Compound & Case & Theory & Remark & Substitution energy E$_{sub}$ [eV] \\
\hline
monoclinic LaNbO$_4$ & As atom occupying a Nb lattice site (AsNb), on 1 of 4 sublattice sites & r2SCAN & doubtful: two programs disagree under PBEsol & 5.0 \\